Simulation summary

compound & symmetry & functional & average interband contribution to Im(ε) in the 800–2500 nm range \\
\hline
hafnium nickel silicide Hf$_{2}$Ni$_{3}$Si$_{4}$ & No. 64 & r2SCAN meta-GGA & 32 \\
Y$_{2}$AuGa intermetallic & No. 123 & r2SCAN meta-GGA & 27 \\
Nb$_{5}$In$_{2}$ intermetallic & No. 12 & r2SCAN meta-GGA & 48 \\
Hf4ZrC4 & I4/m & r2SCAN meta-GGA & 18 \\
barium calcium germanide BaCa$_{4}$Ge$_{3}$ & No. 123 & r2SCAN meta-GGA & 6.7 \\
ScCoAl2 & Cmcm & r2SCAN meta-GGA & 31 \\
MgIr$_{6}$Ga$_{5}$ intermetallic & No. 65 & r2SCAN meta-GGA & 21 \\
Ca$_{3}$In$_{4}$Sn intermetallic & No. 63 & r2SCAN meta-GGA & 25 \\
Pt$_{5}$SiSb & No. 123 & r2SCAN meta-GGA & 32 \\
TiTa5C3 & C2/m & r2SCAN meta-GGA & 25 \\
Ca$_{2}$Sc$_{2}$Sb$_{2}$P & No. 139 & r2SCAN+rVV10 & 6.0 \\
HoTiGe & P4/nmm & r2SCAN meta-GGA & 18 \\
ScHfIr$_{6}$ intermetallic & No. 123 & r2SCAN meta-GGA & 46 \\
PrIrIn$_{5}$ intermetallic & No. 123 & r2SCAN meta-GGA & 29 \\
SmPtGe & Pnma & r2SCAN meta-GGA & 22 \\
hafnium iron cobalt silicide HfFeCoSi$_{2}$ & No. 119 & r2SCAN meta-GGA & 28 \\
MgZrGa$_{2}$ intermetallic & No. 123 & r2SCAN meta-GGA & 17 \\
Pd$_{5}$In$_{2}$Al intermetallic & No. 55 & r2SCAN meta-GGA & 55 \\
Nb$_{5}$MoMn$_{4}$ intermetallic & No. 123 & r2SCAN meta-GGA & 31 \\
Ta$_{4}$NbSn$_{2}$ intermetallic & No. 166 & r2SCAN meta-GGA & 39 \\
Ca3PtGe3 & C2/m & r2SCAN meta-GGA & 14 \\
Pd$_{5}$Au$_{5}$In$_{2}$ intermetallic & No. 12 & r2SCAN meta-GGA & 33 \\
CaSc$_{2}$Ga$_{3}$ intermetallic & No. 123 & r2SCAN meta-GGA & 35 \\
Sc$_{8}$P$_{3}$Te$_{3}$Se & No. 166 & r2SCAN meta-GGA & 14 \\
strontium silver tin germanide SrAg$_{2}$SnGe & No. 107 & r2SCAN meta-GGA & 14 \\
titanium silicide Ti$_{5}$Si & No. 155 & r2SCAN meta-GGA & 38 \\
Ti4FePt5 & P4/mmm & r2SCAN meta-GGA & 35 \\
Ca$_{6}$IrAu intermetallic & No. 163 & r2SCAN meta-GGA & 34 \\
yttrium nickel phosphide YNi$_{5}$P$_{3}$ & No. 63 & r2SCAN meta-GGA & 34 \\
Ca$_{2}$Cu$_{9}$Zn$_{3}$ intermetallic & No. 21 & r2SCAN meta-GGA & 47 \\
Ba$_{2}$Ca$_{6}$Ir intermetallic & No. 225 & r2SCAN meta-GGA & 24 \\
Sc$_{4}$Pt$_{2}$CuZn intermetallic & No. 166 & r2SCAN meta-GGA & 31 \\